Computed values

Q: What does RPBE on r2SCAN+rVV10 geometries give for Sr adatom on a free-standing 1H-MoS2 monolayer with two neighbouring V_S2 column vacancies, top and bottom S missing in each (remark: the same calculation in r2SCAN+rVV10 missed its lab check; a lower state that displaces an atom of the sheet isn't counted)?
A: The E_sheet + E_free atom − E_sheet+atom at the most stable site is 3.33 eV and the most favourable site energy, adatom on the perfect sheet taken as zero is -2.64 eV.

Task: estimate the RPBE-D3(0) on r2SCAN+rVV10 geometries result for one Cl atom on free-standing graphene with a divacancy whose 4 rim atoms are replaced by N and O in turn (remark: barely checked against measurements).
Answer: atomic binding energy at the strongest binding site (free-atom reference, exothermic positive) 1.32 eV, formation energy at the deepest site with ½ Cl2 as reference -0.02 eV and energy of the most stable site referenced to the pristine-sheet adatom -0.33 eV

Task: estimate the rev-vdW-DF2 on r2SCAN+rVV10 geometries result for one N atom on free-standing monolayer h-BN with a four-atom hole (one N and its three neighbours) whose 6 rim atoms are replaced by O (remark: barely checked against measurements; a lower state that displaces an atom of the sheet isn't counted).
Answer: atomic binding energy at the strongest binding site (free-atom reference, exothermic positive) 0.11 eV, formation energy at the deepest site with ½ N2 as reference 5.01 eV and energy of the most stable site referenced to the pristine-sheet adatom 0.41 eV

Task: estimate the RPBE on rescaled r2SCAN geometries result for the Cu-S complex formed by replacing two Mo atoms with one Cu and one S in Mo [Im-3m, cubic] (supercell of 108 sites, pair 2.96 Å apart on sites 2.73 Å apart, no host atom adjacent to both) (remark: the same calculation in r2SCAN missed its lab check on indium's pairs in Cu and Ag).
Answer: binding energy of the complex (positive if association is favoured) 0.098 eV

Q: What does HSE06+rVV10 on r2SCAN+rVV10 geometries give for one Cs atom on a free-standing 1H-MoSe2 sheet with an isolated Mo vacancy (remark: the same calculation in r2SCAN+rVV10 missed its lab check)?
A: The E_sheet + E_free atom − E_sheet+atom at the most stable site is 3.32 eV, the transition-state energy for penetration relative to the free atom is 0.95 eV, the most favourable site energy, adatom on the perfect sheet taken as zero is -1.51 eV and the energy change from an adatom on the pristine sheet to the transition state for crossing the sheet is 2.77 eV.

Q: What does r2SCAN give for a pair of Al atoms, each substituting for Si, in NiSi [Pnma, orthorhombic] (MnP structure, 96-atom host supercell, relaxed distance 3.28 Å, ideal site distance 3.33 Å, 2 common host neighbors) (remark: not checked against measurements)?
A: The binding energy of the complex (positive if association is favoured) is -0.013 eV.

Task: estimate the HSE06+rVV10 on r2SCAN+rVV10 geometries result for single Mn atom on suspended single-layer 1T-SnS2 with one V_S in the top face (remark: the same calculation in r2SCAN+rVV10 missed its lab check; a lower state that displaces an atom of the sheet isn't counted).
Answer: E_sheet + E_free atom − E_sheet+atom at the most stable site 3.46 eV and most favourable site energy, adatom on the perfect sheet taken as zero -0.63 eV

Q: What does HSE06-D3(BJ) on r2SCAN+rVV10 geometries give for one Br atom on freestanding h-BN monolayer with a 6-atom vacancy cluster (one hexagon) (remark: barely checked against measurements)?
A: The atomic binding energy at the strongest binding site (free-atom reference, exothermic positive) is 3.37 eV, the formation energy at the deepest site with ½ Br2 as reference is -2.22 eV and the energy of the most stable site referenced to the pristine-sheet adatom is -2.94 eV.

Task: estimate the r2SCAN+rVV10 result for Ta adatom on free-standing single-layer 1H-MoS2 under 6% biaxial tensile strain, with one S vacancy in the top face and one in the bottom face as close as possible (remark: this method missed its lab check).
Answer: E_sheet + E_free atom − E_sheet+atom at the most stable site 8.11 eV, transition-state energy for penetration relative to the free atom -6.80 eV, energy change on moving one Ta atom from the bulk to its most stable site 0.19 eV, transition-state energy for passing through the sheet, relative to bulk Ta 1.50 eV, most favourable site energy, adatom on the perfect sheet taken as zero -1.75 eV and energy change from an adatom on the pristine sheet to the transition state for crossing the sheet -0.44 eV

Q: What does r2SCAN give for the Si_Ru + H_i defect complex in Ru [P63/mmc, hexagonal] (supercell with 96 lattice sites) (remark: not checked against measurements)?
A: The maximum binding energy among the configurations examined (attraction positive) is 0.042 eV.

Task: estimate the r2SCAN+rVV10 result for single V atom on freestanding GaSe monolayer with one Se vacancy in the top Se layer (remark: this method missed its lab check).
Answer: E_sheet + E_free atom − E_sheet+atom at the most stable site 4.34 eV, transition-state energy for penetration relative to the free atom -1.51 eV, energy change on moving one V atom from the bulk to its most stable site 0.57 eV, transition-state energy for passing through the sheet, relative to bulk V 3.40 eV, most favourable site energy, adatom on the perfect sheet taken as zero -3.27 eV and energy change from an adatom on the pristine sheet to the transition state for crossing the sheet -0.44 eV

Task: estimate the RPBE on rescaled r2SCAN geometries result for the Co_Cu + C_i defect complex in Cu [Fm-3m, cubic] (supercell of 108 sites, pair distance 4.03 Å, 1 shared host neighbour, C with 6 neighbouring Cu) (remark: not checked against measurements).
Answer: binding energy of the complex (positive if association is favoured) 0.022 eV

Task: estimate the PBEsol on rescaled r2SCAN geometries result for a pair of N atoms occupying interstitial sites in AlRu [Pm-3m, cubic] (CsCl prototype, 108-site supercell, pair distance 3.02 Å, 2 common host neighbours, both N coordinated by 2 Al and 4 Ru) (remark: not checked against measurements).
Answer: binding energy of the complex (positive if association is favoured) -0.207 eV

Q: What does HSE06-D3(BJ) on r2SCAN+rVV10 geometries give for one F atom on suspended graphene with a hexagonal hexavacancy whose 6 edge carbons are substituted with N (remark: barely checked against measurements)?
A: The atomic binding energy at the strongest binding site (free-atom reference, exothermic positive) is 1.34 eV, the formation energy at the deepest site with ½ F2 as reference is -0.58 eV and the energy of the most stable site referenced to the pristine-sheet adatom is -0.10 eV.

Task: estimate the HSE06+rVV10 on r2SCAN+rVV10 geometries result for Cd adatom on a free-standing 1H-WS2 monolayer with two neighbouring V_S2 column vacancies, top and bottom S missing in each (remark: the same calculation in r2SCAN+rVV10 missed its lab check).
Answer: E_sheet + E_free atom − E_sheet+atom at the most stable site 0.89 eV, transition-state energy for penetration relative to the free atom 2.29 eV, most favourable site energy, adatom on the perfect sheet taken as zero -0.67 eV and energy change from an adatom on the pristine sheet to the transition state for crossing the sheet 2.51 eV

Task: estimate the HSE06+rVV10 on r2SCAN+rVV10 geometries result for one Re atom on free-standing monolayer h-BN with a 21.8° tilt boundary of pentagons and heptagons, with N-N bonds (remark: the same calculation in r2SCAN+rVV10 missed its lab check).
Answer: E_sheet + E_free atom − E_sheet+atom at the most stable site 1.47 eV and most favourable site energy, adatom on the perfect sheet taken as zero -1.26 eV

Task: estimate the PBEsol on rescaled r2SCAN geometries result for the H_i-N_i defect pair in Ir [Fm-3m, cubic] (108-site supercell, H–N distance 4.12 Å, no shared host neighbors, H coordinated by 6 Ir and N by 4 Ir) (remark: not checked against measurements).
Answer: binding energy of the complex (positive if association is favoured) 0.014 eV

Task: estimate the RPBE on rescaled r2SCAN geometries result for the Cu_Al + B_i defect complex in Al [Fm-3m, cubic] (supercell with 108 lattice sites) (remark: not checked against measurements; may not be converged with the k-mesh).
Answer: maximum binding energy among the configurations examined (attraction positive) 0.042 eV

Task: estimate the rev-vdW-DF2 on r2SCAN+rVV10 geometries result for single Sc atom on freestanding graphene with an alternating N/O-substituted divacancy of 4 rim atoms (remark: the same calculation in r2SCAN+rVV10 missed its lab check).
Answer: E_sheet + E_free atom − E_sheet+atom at the most stable site 5.14 eV, transition-state energy for penetration relative to the free atom -4.49 eV, most favourable site energy, adatom on the perfect sheet taken as zero -3.59 eV and energy change from an adatom on the pristine sheet to the transition state for crossing the sheet -2.94 eV

Task: estimate the rev-vdW-DF2 on r2SCAN+rVV10 geometries result for single Pb atom on freestanding GaSe monolayer with one Se vacancy in the top Se layer (remark: the same calculation in r2SCAN+rVV10 missed its lab check; may not be converged).
Answer: E_sheet + E_free atom − E_sheet+atom at the most stable site 2.45 eV, transition-state energy for penetration relative to the free atom -0.45 eV, most favourable site energy, adatom on the perfect sheet taken as zero -1.59 eV and energy change from an adatom on the pristine sheet to the transition state for crossing the sheet 0.40 eV

Q: What does RPBE on rescaled r2SCAN geometries give for the O_i-S_i defect pair in Al2Cu [I4/mcm, tetragonal] (θ-phase supercell with 96 lattice sites, O–S distance 2.84 Å, 2 shared host neighbours, 4 Al around O and 4 around S) (remark: not checked against measurements; the lone S has another site of nearly the same energy; may not be converged with the k-mesh)?
A: The binding energy of the complex (positive if association is favoured) is 0.099 eV.

Q: What does r2SCAN+rVV10 give for one Br atom on free-standing graphene with a four-atom hole (one C and its three neighbours) (remark: barely checked against measurements)?
A: The atomic binding energy at the strongest binding site (free-atom reference, exothermic positive) is 1.31 eV, the formation energy at the deepest site with ½ Br2 as reference is -0.15 eV and the energy of the most stable site referenced to the pristine-sheet adatom is -0.57 eV.

Q: What does rev-vdW-DF2 on r2SCAN+rVV10 geometries give for single Ca atom on freestanding 1H-WS2 monolayer with two adjacent S vacancies in the top S layer (remark: the same calculation in r2SCAN+rVV10 missed its lab check; at its deepest site the atom has taken the place of one S, which it pushed off)?
A: The E_sheet + E_free atom − E_sheet+atom at the most stable site is 3.50 eV and the most favourable site energy, adatom on the perfect sheet taken as zero is -2.64 eV.

Task: estimate the RPBE on rescaled r2SCAN geometries result for the Cl_Ni–O_Ni pair (with O off-center) in AlNi [Pm-3m, cubic] (CsCl-type, supercell with 108 lattice sites, 2.65 Å apart after relaxation, sites 2.86 Å apart in the perfect lattice, 2 host neighbours in common, O next to 4 Al and 1 Ni atoms) (remark: not checked against measurements; may include binding to the vacancy beside O; the interaction reaches far, so further shells and periodic images may matter).
Answer: binding energy of the complex (positive if association is favoured) 0.523 eV

Task: estimate the HSE06+rVV10 on r2SCAN+rVV10 geometries result for one Ta atom on free-standing pristine monolayer 1H-WSe2, at 4% biaxial tension (remark: the same calculation in r2SCAN+rVV10 missed its lab check).
Answer: E_sheet + E_free atom − E_sheet+atom at the most stable site 6.63 eV

Task: estimate the r2SCAN result for the F-O pair (F off-centre on a vacant Co site and interstitial O) in Co [Fm-3m] (108-site supercell) (remark: not checked against measurements; r2SCAN overstates cobalt's moment; may include binding to the vacancy beside F; the interaction reaches far, so further shells and periodic images may matter).
Answer: maximum binding energy among the configurations examined (attraction positive) 1.232 eV

Q: What does RPBE-D3(0) on r2SCAN+rVV10 geometries give for the system of one P atom and a single unsupported 1H-WS2 sheet without defects (remark: barely checked against measurements; a lower state that displaces an atom of the sheet isn't counted)?
A: The atomic binding energy at the strongest binding site (free-atom reference, exothermic positive) is 0.71 eV.

Q: What does rev-vdW-DF2 on r2SCAN+rVV10 geometries give for single ruthenium adatom on suspended monolayer PtSe2 (1T polytype) without defects (remark: the same calculation in r2SCAN+rVV10 missed its lab check; may not be converged; at its deepest site the atom has taken the place of one Pt, which it pushed off)?
A: The E_sheet + E_free atom − E_sheet+atom at the most stable site is 4.54 eV.

Task: estimate the rev-vdW-DF2 on r2SCAN+rVV10 geometries result for one Na atom on free-standing pristine graphene, at 4% biaxial tension (remark: the same calculation in r2SCAN+rVV10 missed its lab check).
Answer: E_sheet + E_free atom − E_sheet+atom at the most stable site 1.09 eV and transition-state energy for penetration relative to the free atom 11.00 eV

Task: estimate the rev-vdW-DF2 on r2SCAN+rVV10 geometries result for one Ag atom on free-standing pristine monolayer 1H-MoS2, at 2% biaxial tension (remark: the same calculation in r2SCAN+rVV10 missed its lab check).
Answer: E_sheet + E_free atom − E_sheet+atom at the most stable site 0.67 eV

Task: estimate the RPBE on r2SCAN+rVV10 geometries result for one Ti atom on a suspended 1H-MoS2 monolayer having a single upper-face S vacancy, with 4% biaxial tensile strain (remark: the same calculation in r2SCAN+rVV10 missed its lab check).
Answer: E_sheet + E_free atom − E_sheet+atom at the most stable site 5.04 eV, transition-state energy for penetration relative to the free atom -2.10 eV, most favourable site energy, adatom on the perfect sheet taken as zero -2.76 eV and energy change from an adatom on the pristine sheet to the transition state for crossing the sheet 0.18 eV

Task: estimate the r2SCAN+rVV10 result for one Se atom on free-standing graphene with a V6 pore whose 6 edge carbons are each capped by one H (remark: barely checked against measurements).
Answer: atomic binding energy at the strongest binding site (free-atom reference, exothermic positive) 0.95 eV